r²SCAN with hybrid band edges predicts that a-Sr0.8Mg0.2O on top of GaN (remark: a learned potential made the glass) has a hole injection barrier of 0.226 eV.
r²SCAN+rVV10 with HSE06 band edges gives P21/m TaSe3(10-1) on R-3m Ge4As2Te7(0001) (remark: this method failed a lab check: a barrier's change between two metals on one substrate) a p-type SBH of -0.192 eV.
r²SCAN with HSE06 band edges predicts that Ti3Pb on amorphous ZrO2 (remark: a learned potential made the glass; doubtful) has a p-type SBH of 4.15 eV.
r²SCAN with HSE06 band edges gives a film of Ru3Os on a-HfO2 (remark: a learned potential made the glass; doubtful) a p-type SBH of 3.43 eV.
r²SCAN with HSE06 band edges gives Ni3W on amorphous Al2O3 (remark: a learned potential made the glass; doubtful) a p-type SBH of 3.98 eV.
r²SCAN with HSE06 band edges predicts that a film of Zr3Co on a-SiO2 (remark: a learned potential made the glass; doubtful) has a p-type SBH of 5.65 eV.
r²SCAN with HSE06 band edges predicts that a film of BaHf on a-HfO2 (remark: a learned potential made the glass; doubtful) has a p-type SBH of 4.50 eV.
r²SCAN with HSE06 band edges gives a film of BaRu on a-ZrO2 (remark: a learned potential made the glass; doubtful) a p-type SBH of 4.37 eV.
r²SCAN with HSE06 band edges gives a film of Al3Cr on a-Al2O3 (remark: a learned potential made the glass; doubtful) a p-type SBH of 4.79 eV.
r²SCAN with HSE06 band edges predicts that a film of In3Bi on a-SiO2 (remark: a learned potential made the glass; doubtful) has a p-type SBH of 5.19 eV.
r²SCAN with HSE06 band edges predicts that a film of Ca3V on a-Al2O3 (remark: a learned potential made the glass; doubtful) has a p-type SBH of 5.02 eV.
r²SCAN with hybrid band edges predicts that a-Si0.8Mg0.2O1.8 on top of GaN (remark: a learned potential made the glass) has a hole injection barrier of 1.80 eV.
r²SCAN with HSE06 band edges predicts that a film of CdTi on a-ZrO2 (remark: a learned potential made the glass; doubtful) has a p-type SBH of 4.18 eV.
r²SCAN with HSE06 band edges predicts that a film of ScSi3 on a-ZrO2 (remark: a learned potential made the glass; doubtful) has a p-type SBH of 4.09 eV.
r²SCAN with hybrid band edges gives a-Mg2Ta2O7 on top of 4H-SiC (remark: a learned potential made the glass) a hole injection barrier of 2.54 eV.
r²SCAN with HSE06 band edges gives a film of Ni on a-HfO2 (remark: a learned potential made the glass; doubtful) a p-type SBH of 3.66 eV.